First-principles data

When the reaction Mo((CH3)3CN)(N(CH3)2)2* → Mo(N(CH3)2)2* + (CH3)3CN* on Mo(110) is calculated with RPBE//rev-vdW-DF2 (remark: the saddle has no imaginary mode on a rigid slab), the activation barrier from the adsorbed reactant is 1.05 eV. We ran r2SCAN+rVV10//rev-vdW-DF2 on the reaction Rh(CH3CH(CH2)CH3)F* → RhF* + CH3CH(CH2)CH3* on Al/Rh-terminated RhAl(110) (remark: the same calculation in rev-vdW-DF2 missed its lab check; further bonds break past the saddle) and found that its activation barrier from the adsorbed reactant is 1.03 eV.